crystal  space group  system  theory  remark  result
OH-terminated α-cristobalite SiO2(101) with 4.9 OH nm⁻² as single silanols  -  reaction La-O-H* + SiCl4 → La-O-SiCl3* + HCl (next cycle's ligand exchange; following O-H* + LaCp3 → O-La(C5H5)2* + CpH and then O-La(C5H5)2* + H2O → O-La(C5H5)(OH)* + CpH and then O-La(C5H5)(OH)* + H2O → O-La(OH)2* + CpH; the grafted La is bonded to two O and two OH of the surface), computational cell spanning 1.63 nm^2  r2SCAN+rVV10  the starting surface has a lower form  zero-point correction to the activation barrier (from an intermediate) -0.10 eV; zero-point vibrational energy (ZPVE) correction to the transition state energy with respect to the isolated reactants 0.07 eV; zero-point energy correction to the adsorption energy before reaction 0.08 eV; ΔE_ZPE of reaction, separated products minus separated reactants -0.07 eV
monoclinic HfO2  P21/c, #14  complex formed by tungsten on the hafnium site and an oxygen vacancy, on O bonded to 3 Hf at 2.08 Å on average, magnetization 2 μB per cell at charge -2 and 1 μB per cell at charge -3  DD-r2SCAN  the spin is unsure; such barriers missed their lab check, and real ones can be far lower  classical thermal barrier for electron capture from the 1D configuration-coordinate model, starting charge state -2 0.01 eV; Marcus barrier for electron capture in charge state -2 0.01 eV
aqueous-phase oxidation of SiF3-SiH(SiH3)2 (a model cluster for silicon) by HO2⁻ at the Si-Si bond  -  with 3 extra water molecules treated explicitly, 1 mol L⁻¹ etchant, oxidation via a multistep mechanism  r2SCAN-D4/SMD//B3LYP-D4  this method missed its lab check  ΔG_RC relative to isolated reactants (T = 25 °C) 13.8 kJ/mol; Gibbs free energy of the intermediate (adduct) relative to the separated reactants at 25 °C -62.6 kJ/mol; ΔG‡ of TS2 for Si–O formation with Si–Si cleavage, O–O cleavage and H transfer at 25 °C, measured from the separated reactants -63.6 kJ/mol; relative Gibbs energy of the post-reaction complex (25 °C, separated reactants as zero) -573.0 kJ/mol
Ru(0001)-(2×2) with 0.25 ML of O in hcp sites  -  Cl atom (bonded to 3 Ru of the surface; one of 2 alike) of reacted WCl6 (split into Cl4W (on O and Ru) and 2 × Cl (on Ru)), adsorbate coverage of 0.99 per nm²  PBEsol ΔSCF on r2SCAN+rVV10 geometries  its lab check passed, but had no case like this; other products may be lower  E_B(Cl 2p3/2) (E_F = 0, calibrated to one experimental line) 198.52 eV